Calculated properties

compound; space group; system; functional; remark; result
tetragonal zircon BVO; -; biaxially strained by +1.6% in the (100) plane; HSE06; -; calculated band gap 3.94 eV
PdAu3; I4/mmm; -; MS1; -; volume 16.3 Å³ per atom
SnSb3; Pmm2; -; LDA; doubtful; mean Fermi velocity 6.267 10⁵ m/s
Ta3Co2Ga3; P-62m; -; PBEsol+DMFT; -; "largest lasting moment of a d shell in the paramagnet 0.322 μB; largest instantaneous moment of a d shell 1.454 μB; mass enhancement of the quasiparticles 1.298"
silver chromium thiophosphate (AgCrP2S6); P2/c; -; rev-vdW-DF2; not the ground state; formation energy -0.44 eV per atom
Cu2SrBaSi2; P-6m2; -; PET-OMAD-S (machine-learned potential); -; formation energy -0.30 eV per atom
TaSn2Sc3Ca3O14; P321; -; PBEsol; -; mean electron effective mass 0.55 electron masses
Cu2CdSiSe2Te2; Fmm2; -; PBEsol; -; "shear modulus (Hill average) 23.43 GPa; Young's modulus (Hill average) 62.35 GPa; Poisson's ratio (Hill average) 0.331; longitudinal speed of sound in a polycrystal 4.017 km/s; transverse speed of sound in a polycrystal 2.021 km/s"